Simulation summary

Formula & Symmetry & Case & Theory & Remark & Result \\
\hline
LaCuSO & R3m & - & r2SCAN & - & absorption edge at α = 10 μm⁻¹ 3.014 eV; 589 nm reflectivity 18.67 %; refractive index at 589 nm 2.522; Im(ñ) at 589 nm 0.000; refractive index at 193 nm 1.833; Im(ñ) at 193 nm 0.875 \\
SrCaZnS3 & Cmcm & - & HSE06 & - & absorption edge at α = 10 μm⁻¹ 4.710 eV; 589 nm reflectivity 14.92 %; refractive index at 589 nm 2.259; Im(ñ) at 589 nm 0.000; refractive index at 193 nm 2.645; Im(ñ) at 193 nm 1.726 \\
SrSnH6 & R-3 & - & HSE06 & - & absorption edge at α = 10 μm⁻¹ 3.884 eV; 589 nm reflectivity 14.94 %; refractive index at 589 nm 2.260; Im(ñ) at 589 nm 0.000; refractive index at 193 nm 2.567; Im(ñ) at 193 nm 1.417 \\
Sr3TaNbO8 & R3m & - & DD-RSH-CAM & - & absorption edge at α = 10 μm⁻¹ 8.047 eV; 589 nm reflectivity 8.158 %; refractive index at 589 nm 1.800; Im(ñ) at 589 nm 0.000; refractive index at 193 nm 2.060; Im(ñ) at 193 nm 0.000 \\
YGa2ScN4 & Pmm2 & - & r2SCAN & - & absorption edge at α = 10 μm⁻¹ 3.436 eV; 589 nm reflectivity 20.96 %; refractive index at 589 nm 2.689; Im(ñ) at 589 nm 0.000; refractive index at 193 nm 2.062; Im(ñ) at 193 nm 1.642 \\
Cu2CdGeSeS3 & Cm & - & r2SCAN & - & absorption edge at α = 10 μm⁻¹ 1.756 eV; 589 nm reflectivity 28.06 %; refractive index at 589 nm 2.974; Im(ñ) at 589 nm 0.862; refractive index at 193 nm 2.235; Im(ñ) at 193 nm 1.571 \\
ZrTeSe4 & P2/m & Hf(Zr) center, 1-in-4 replacement & r2SCAN+rVV10 & - & absorption edge at α = 10 μm⁻¹ 1.410 eV; 589 nm reflectivity 45.41 %; refractive index at 589 nm 3.625; Im(ñ) at 589 nm 2.274; refractive index at 193 nm 1.200; Im(ñ) at 193 nm 1.699 \\
TlLaIn2Cl6 & R3 & - & r2SCAN & doubtful: it relaxed to a cell whose proportions differ from the given one's by over 8% & absorption edge at α = 10 μm⁻¹ 3.775 eV; 589 nm reflectivity 12.05 %; refractive index at 589 nm 2.063; Im(ñ) at 589 nm 0.000; refractive index at 193 nm 1.993; Im(ñ) at 193 nm 1.537 \\
RuOs2P12 & P-1 & - & r2SCAN+rVV10 & - & absorption edge at α = 10 μm⁻¹ 2.133 eV; 589 nm reflectivity 42.53 %; refractive index at 589 nm 4.708; Im(ñ) at 589 nm 0.433; refractive index at 193 nm 2.239; Im(ñ) at 193 nm 3.032 \\
Sc3InCr2O12 & Amm2 & - & PBEsol & - & absorption edge at α = 10 μm⁻¹ 2.584 eV; 589 nm reflectivity 23.82 %; refractive index at 589 nm 2.907; Im(ñ) at 589 nm 0.001; refractive index at 193 nm 2.176; Im(ñ) at 193 nm 1.163 \\
PtS2 & P63mc & - & sX-LDA & - & absorption edge at α = 10 μm⁻¹ 1.822 eV; 589 nm reflectivity 46.87 %; refractive index at 589 nm 4.881; Im(ñ) at 589 nm 1.470; refractive index at 193 nm 2.023; Im(ñ) at 193 nm 1.105 \\
CsNa5As2 & P3m1 & - & M11 & - & absorption edge at α = 10 μm⁻¹ 4.657 eV; 589 nm reflectivity 11.30 %; refractive index at 589 nm 2.013; Im(ñ) at 589 nm 0.000; refractive index at 193 nm 2.565; Im(ñ) at 193 nm 1.177 \\
strontium peroxide & Pnma & - & DD-RSH-CAM & - & absorption edge at α = 10 μm⁻¹ 7.817 eV; 589 nm reflectivity 5.003 %; refractive index at 589 nm 1.576; Im(ñ) at 589 nm 0.000; refractive index at 193 nm 1.694; Im(ñ) at 193 nm 0.000 \\
B8C4Se3S & C2 & - & r2SCAN & - & absorption edge at α = 10 μm⁻¹ 4.245 eV; 589 nm reflectivity 24.59 %; refractive index at 589 nm 2.967; Im(ñ) at 589 nm 0.004; refractive index at 193 nm 3.871; Im(ñ) at 193 nm 2.458 \\
LiGaSe2 & I-42d & - & PBEsol & - & absorption edge at α = 10 μm⁻¹ 2.862 eV; 589 nm reflectivity 24.16 %; refractive index at 589 nm 2.933; Im(ñ) at 589 nm 0.020; refractive index at 193 nm 2.099; Im(ñ) at 193 nm 2.009 \\
Ag4SnSiS2Te4 & Cm & - & MS-B86bl & - & absorption edge at α = 10 μm⁻¹ 0.778 eV; 589 nm reflectivity 30.76 %; refractive index at 589 nm 3.314; Im(ñ) at 589 nm 0.732; refractive index at 193 nm 1.679; Im(ñ) at 193 nm 1.771 \\
Sr2TeSeV4O16 & C2/m & - & r2SCAN & - & absorption edge at α = 10 μm⁻¹ 2.342 eV; 589 nm reflectivity 22.41 %; refractive index at 589 nm 2.795; refractive index at 193 nm 2.330 \\
InSiO3 & P-31m & - & DD-r2SCANH & - & absorption edge at α = 10 μm⁻¹ 5.686 eV; 589 nm reflectivity 7.331 %; refractive index at 589 nm 1.743; Im(ñ) at 589 nm 0.000; refractive index at 193 nm 1.879; Im(ñ) at 193 nm 0.246 \\
strontium zirconate & Pmc2_1 & - & PBEsol & - & absorption edge at α = 10 μm⁻¹ 4.102 eV; 589 nm reflectivity 15.05 %; refractive index at 589 nm 2.268; Im(ñ) at 589 nm 0.000; refractive index at 193 nm 2.585; Im(ñ) at 193 nm 1.453 \\
Li4CaBi2 & C2/m & - & EV93 & - & absorption edge at α = 10 μm⁻¹ 1.680 eV; 589 nm reflectivity 49.53 %; refractive index at 589 nm 4.782; Im(ñ) at 589 nm 2.115; refractive index at 193 nm 0.790; Im(ñ) at 193 nm 1.730 \\
Na4Li4HfSnO8 & P-1 & - & mBEEF & - & absorption edge at α = 10 μm⁻¹ 4.658 eV; 589 nm reflectivity 7.851 %; refractive index at 589 nm 1.779; Im(ñ) at 589 nm 0.000; refractive index at 193 nm 2.015; Im(ñ) at 193 nm 0.463 \\
α′-gallium(III) sulfide & Cc & - & TPSS & - & absorption edge at α = 10 μm⁻¹ 3.339 eV; 589 nm reflectivity 21.73 %; refractive index at 589 nm 2.746; Im(ñ) at 589 nm 0.030; refractive index at 193 nm 2.360; Im(ñ) at 193 nm 1.906 \\
LiGaSeS & I2_12_12_1 & - & r2SCAN & - & absorption edge at α = 10 μm⁻¹ 3.767 eV; 589 nm reflectivity 17.63 %; refractive index at 589 nm 2.447; Im(ñ) at 589 nm 0.000; refractive index at 193 nm 2.412; Im(ñ) at 193 nm 1.634 \\
Cu3AgN4C4O4 & P-1 & - & HSE06+D3(BJ) & - & absorption edge at α = 10 μm⁻¹ 3.857 eV; 589 nm reflectivity 14.03 %; refractive index at 589 nm 2.197; Im(ñ) at 589 nm 0.000; refractive index at 193 nm 1.752; Im(ñ) at 193 nm 1.550 \\
ThTlAuSe3 & Cmcm & - & HSE06 & - & absorption edge at α = 10 μm⁻¹ 2.835 eV; 589 nm reflectivity 30.73 %; refractive index at 589 nm 3.488; Im(ñ) at 589 nm 0.000; refractive index at 193 nm 1.755; Im(ñ) at 193 nm 1.906 \\
Mg2Zn4Se4TeS & Cm & - & PBEsol & - & absorption edge at α = 10 μm⁻¹ 2.946 eV; 589 nm reflectivity 23.33 %; refractive index at 589 nm 2.857; Im(ñ) at 589 nm 0.173; refractive index at 193 nm 2.045; Im(ñ) at 193 nm 1.994 \\
CsKAs2F8 & C2 & - & r2SCAN & - & absorption edge at α = 10 μm⁻¹ 5.512 eV; 589 nm reflectivity 4.545 %; refractive index at 589 nm 1.542; Im(ñ) at 589 nm 0.000; refractive index at 193 nm 1.644; Im(ñ) at 193 nm 0.096 \\
double perovskite NaMgLaTeO6 & - & - & PBEsol & - & absorption edge at α = 10 μm⁻¹ 3.955 eV; 589 nm reflectivity 12.70 %; refractive index at 589 nm 2.107; Im(ñ) at 589 nm 0.000; refractive index at 193 nm 2.461; Im(ñ) at 193 nm 0.479 \\
ytterbium oxyselenide & P-3m1 & - & LAK & - & absorption edge at α = 10 μm⁻¹ 4.635 eV; 589 nm reflectivity 15.43 %; refractive index at 589 nm 2.294; Im(ñ) at 589 nm 0.000; refractive index at 193 nm 3.091; Im(ñ) at 193 nm 0.988 \\
Na3AsS4 & Pmn21 & - & mTASK & - & absorption edge at α = 10 μm⁻¹ 4.412 eV; 589 nm reflectivity 7.610 %; refractive index at 589 nm 1.762; Im(ñ) at 589 nm 0.000; refractive index at 193 nm 2.501; Im(ñ) at 193 nm 0.648 \\
Mg2Ga2AlVS6Se2 & Cm & - & MVS & - & absorption edge at α = 10 μm⁻¹ 3.169 eV; 589 nm reflectivity 16.35 %; refractive index at 589 nm 2.358; Im(ñ) at 589 nm 0.005; refractive index at 193 nm 2.434; Im(ñ) at 193 nm 1.250 \\
LuScInF7 & Immm & - & B3LYP & - & absorption edge at α = 10 μm⁻¹ 5.989 eV; 589 nm reflectivity 5.683 %; refractive index at 589 nm 1.626; Im(ñ) at 589 nm 0.000; refractive index at 193 nm 2.259; Im(ñ) at 193 nm 0.480 \\